Simulation summary

Zn3Mn5O8 (P63mc) by r²SCAN+U, by a search for non-collinear orders => net magnetic moment (non-collinear calculation) 2.51 μB per formula unit
MnRh$_2$O$_5$H (P6$_3$/mmc) by r²SCAN, by a search for non-collinear orders => net magnetic moment (non-collinear calculation) 0.00 μB per formula unit
CuV$_2$O$_4$ (C2/c) by r²SCAN+U, by a search for non-collinear orders => net magnetic moment (non-collinear calculation) 3.00 μB per formula unit
Fe$_2$Mo$_2$O$_9$ (Cmc2$_1$) by r²SCAN+U, by a search for non-collinear orders => net magnetic moment (non-collinear calculation) 0.00 μB per formula unit
FeMoO3 (P63/mmc) by r²SCAN+U, by a search for non-collinear orders => net magnetic moment (non-collinear calculation) 0.00 μB per formula unit
KBa$_2$SrCrTiRu$_2$O$_{12}$ (Cmme) by r²SCAN, by a search for non-collinear orders => net magnetic moment (non-collinear calculation) 1.80 μB per formula unit
CaCu$_3$SnTc$_3$O$_{12}$ (R$\bar{3}$) by r²SCAN+U, by a search for non-collinear orders => net magnetic moment (non-collinear calculation) 1.85 μB per formula unit
CuMnRh$_2$O$_5$ (P$\bar{6}$m2) by r²SCAN+U, by a search for non-collinear orders => net magnetic moment (non-collinear calculation) 0.00 μB per formula unit
Fe11O12 (P-1) by r²SCAN+U, by a search for non-collinear orders => net magnetic moment (non-collinear calculation) 0.00 μB per formula unit
Fe$_4$Mo$_3$O$_{14}$ (P4$_2$/mnm) by r²SCAN+U, by a search for non-collinear orders => net magnetic moment (non-collinear calculation) 4.81 μB per formula unit
NaNiMn$_{12}$Fe$_3$W$_6$O$_{36}$ (P1) by r²SCAN+U, by a search for non-collinear orders => net magnetic moment (non-collinear calculation) 43.00 μB per formula unit
SrLaMnSbO$_6$ (Pc) by r²SCAN+U, by a search for non-collinear orders => net magnetic moment (non-collinear calculation) 0.00 μB per formula unit
Mn$_3$CrO$_6$ (Ia$\bar{3}$) by r²SCAN+U, by a search for non-collinear orders => net magnetic moment (non-collinear calculation) 0.00 μB per formula unit
Fe$_3$ScIr$_2$O$_9$ (P6$_3$/mcm) by r²SCAN, by a search for non-collinear orders => net magnetic moment (non-collinear calculation) 0.00 μB per formula unit
Cu15Fe3Sc16AlTiO38N (P3) by r²SCAN+U, by a search for non-collinear orders => net magnetic moment (non-collinear calculation) 0.00 μB per formula unit
Mn$_3$MoN$_4$ (P$\bar{4}$3m) by r²SCAN, by a search for non-collinear orders => net magnetic moment (non-collinear calculation) 0.00 μB per formula unit